| compound | space group | functional | result |
|---|---|---|---|
| Y5Bi2Sb2 | Cmce | r2SCAN+rVV10 | principal component of the electric field gradient at the bismuth site -13.9 ×10²¹ V/m²; η of the EFG at Bi 0.80; absolute value of the nuclear quadrupole coupling constant of bismuth 142 MHz; maximum bismuth nuclear quadrupole resonance (NQR) frequency 22.3 MHz; principal component of the electric field gradient at the antimony site 3.53 ×10²¹ V/m²; η of the EFG at Sb 0.42 |
| InPt6La2B | R-3m, No. 166 | DFT-r2SCAN | Im ε_inter at ħω = 0.5 eV 51; Im ε_inter at ħω = 0.75 eV 46; Im ε_inter at ħω = 1 eV 50; Im ε_inter at ħω = 1.25 eV 36; Im ε_inter at ħω = 1.5 eV 27; Im ε_inter at ħω = 2 eV 19 |
| body-centered cubic arsenic | - | DFT-r2SCAN | reflectance dip wavelength 690 nm; reflectivity at the dip 82 % |
| MoRbCsSeS2 | C2/m, No. 12 | r2SCAN+rVV10 | electron effective mass m* 3.60 m_e |
| Cs2IF7 | C2/c, No. 15 | DFT-r2SCAN | mean atoms-in-molecules (AIM) basin volume for Cs 35.7 Å³; mean atoms-in-molecules (AIM) basin volume for I 11.6 Å³; mean atoms-in-molecules (AIM) basin volume for F 15.6 Å³ |
| B2 RhMn | - | DFT-r2SCAN | real part of the relative permittivity at 633 nm -2.4; ε″(633 nm) 27 |
| C6H18Cl2N18O4Zn | P3, No. 143 | r2SCAN+rVV10 | number of 3d electrons per zinc atom in filled states 10; VBM-referenced center of mass of the occupied Zn 3d partial DOS -4.57 eV; number of 2p electrons per carbon atom in filled states 2.2; VBM-referenced center of mass of the occupied C 2p partial DOS -5.95 eV; number of 2p electrons per oxygen atom in filled states 4.7; VBM-referenced center of mass of the occupied O 2p partial DOS -3.70 eV |
| ThPb3Na2Se6 | C2/m, No. 12 | r2SCAN+rVV10 | number of 4p electrons per selenium atom in filled states 4.7; VBM-referenced center of mass of the occupied Se 4p partial DOS -1.99 eV |
| SnInSb | P63mc, No. 186 | r2SCAN+rVV10 | bulk modulus K 40 GPa |
| Rh7Mg4P6 | Im-3m, No. 229 | DFT-r2SCAN | 400–700 nm absorption cross section per volume of a sphere in water in the small-particle limit 12 μm²/μm³; 700–1350 nm absorption cross section per volume of a sphere in water in the small-particle limit 3.9 μm²/μm³ |
| InZnAg | P3m1, No. 156 | DFT-r2SCAN | number of 4d electrons per silver atom in filled states 9.8; occupied Ag 4d band center relative to the Fermi level -5.14 eV; number of 3d electrons per zinc atom in filled states 10; occupied Zn 3d band center relative to the Fermi level -7.60 eV; number of 5s electrons per indium atom in filled states 1.3; occupied In 5s band center relative to the Fermi level -5.27 eV |
| Ga2CuPt4Ni | P4/mmm, No. 123 | DFT-r2SCAN | dNN(Ni–Pt) 2.62 Å; dNN(Pt–Ga) 2.62 Å; dNN(Pt–Cu) 2.64 Å |